First-principles data

Crystal	Space group	Theory	Result
AgCa2O8Rh3	R3m	r²SCAN	in-plane (ab) hole effective mass 3.7 m_e; c-axis hole effective mass 3.8 m_e
Sr3Ni2O6	R-3c	r2SCAN+U	in-plane (ab) hole effective mass 7.3 m_e; c-axis hole effective mass 1.6 m_e
Ba2CdCl6	P21/c	r2SCAN+rVV10	hole effective mass at 14° from the c axis 3.8 m_e; hole eff. mass (14° from bc-plane normal) 9.8 m_e; effective mass of holes in the b direction 10 m_e
Br6Se4Sr	P-1	r2SCAN+rVV10	effective hole mass along a direction 21 degrees from the crystallographic b axis 1.5 m_e; hole eff. mass (22° from bc-plane normal) 2.3 m_e; effective hole mass 19° away from the [1−11] direction 3.8 m_e
Se4SnZr	Imm2	r2SCAN+rVV10	c-axis hole effective mass 0.33 m_e; effective mass of holes in the b direction 0.76 m_e; mh* along a 1.6 m_e
BaFe4O7Y	P2_1	r2SCAN+U	effective mass of holes in the b direction 18 m_e; hole mass 9° off the a-axis 39 m_e
Na2LuWO4(PO4)	Ibca	r²SCAN	mh* along a 4.6 m_e; effective mass of holes in the b direction 15 m_e; c-axis hole effective mass 47 m_e
Ag3Cl7V	Cm	r2SCAN+U+rVV10	hole effective mass at 6° from the c axis 2.1 m_e; hole eff. mass (6° from bc-plane normal) 3.5 m_e; effective mass of holes in the b direction 6.9 m_e
Bi2Ca4O9	P2_1/c	r²SCAN	mh* along a 2.8 m_e; effective mass of holes in the b direction 5.5 m_e
N3YZn3	P6_3/mmc	r²SCAN	in-plane (ab) hole effective mass 0.63 m_e; c-axis hole effective mass 3.8 m_e
SrLaTiO4	Aem2	r2SCAN+U	mh* along a 1.1 m_e; effective mass of holes in the b direction 3.4 m_e; c-axis hole effective mass 15 m_e
AgCd2O6Te	P1	r²SCAN	hole mass 17° off the a-axis 2.1 m_e; effective hole mass along a direction 11 degrees from the crystallographic b axis 5.1 m_e; valence-band hole effective mass at an angle of 13° to the reciprocal axis c* 23 m_e
Bi4MgO28P8	P1	r²SCAN	effective hole mass 5° away from the [1−10] direction 2.4 m_e; hole mass 24° off the a-axis 12 m_e
Br6Li2RbY	R3	r2SCAN+rVV10	in-plane (ab) hole effective mass 2.3 m_e; c-axis hole effective mass 17 m_e
Pb2SeS	R-3m	r2SCAN+rVV10	in-plane (ab) hole effective mass 0.15 m_e; c-axis hole effective mass 0.16 m_e
Ni2O7S	Pmn2_1	r2SCAN+U	c-axis hole effective mass 4.5 m_e; mh* along a 5.0 m_e; effective mass of holes in the b direction 35 m_e
Be2F8NaTl3	P-3m1	r²SCAN	in-plane (ab) hole effective mass 1.9 m_e; c-axis hole effective mass 3.3 m_e
Cd3P3Pr	P6_3/mmc	r²SCAN	in-plane (ab) hole effective mass 0.35 m_e; c-axis hole effective mass 1.1 m_e
Cl10Cs4Pb3	I4/mmm	r2SCAN+rVV10	in-plane (ab) hole effective mass 0.24 m_e
C8H7CdFO6	P-1	r2SCAN+rVV10	hole effective mass at 16° from the c axis 14 m_e; hole mass 18° off the a-axis 50 m_e
Na2O8P2Th	C2/c	r²SCAN	effective hole mass 3° away from the [101] direction 5.3 m_e; effective mass of holes in the b direction 6.7 m_e; effective hole mass 13° away from the [10−1] direction 19 m_e
C20H20Cl2N2O4	P-1	r2SCAN+rVV10	hole mass 15° off the (010) normal 2.6 m_e; hole effective mass at 15° from the c axis 8.2 m_e
Rb2MgMnH6	P-3m1	r²SCAN	in-plane (ab) hole effective mass 8.0 m_e
FeLa2LiO6	R-3	r2SCAN+U	in-plane (ab) hole effective mass 4.9 m_e; c-axis hole effective mass 1.3 m_e
CrNa2O4	Cmcm	r²SCAN	mh* along a 3.1 m_e; effective mass of holes in the b direction 4.0 m_e; c-axis hole effective mass 5.9 m_e
Rb3SiS3	C2/m	r2SCAN+rVV10	valence-band hole effective mass at an angle of 8° to the reciprocal axis c* 1.3 m_e; effective mass of holes in the b direction 1.9 m_e; hole mass 8° off the a-axis 5.3 m_e
Cl8CuNa2Pu	P-1	r2SCAN+rVV10	valence-band hole effective mass at an angle of 2° to the reciprocal axis c* 3.3 m_e; effective hole mass along a direction 2 degrees from the crystallographic b axis 9.9 m_e; hole eff. mass (2° from bc-plane normal) 29 m_e
Bi2KMg2Rb	P4mm	r2SCAN+rVV10	in-plane (ab) hole effective mass 0.36 m_e; c-axis hole effective mass 14 m_e
Ag2SnF8	C2/m	r²SCAN	c-axis hole effective mass 2.2 m_e; effective mass of holes in the b direction 3.0 m_e
BaNiCr2O8	R-3	r2SCAN+U	in-plane (ab) hole effective mass 2.7 m_e
Tl2Ga2Sb2O7	P-3m1	r²SCAN	in-plane (ab) hole effective mass 6.6 m_e; c-axis hole effective mass 6.3 m_e
AgC4N3	Ima2	r2SCAN+rVV10	mh* along a 1.2 m_e; c-axis hole effective mass 3.4 m_e; effective mass of holes in the b direction 6.4 m_e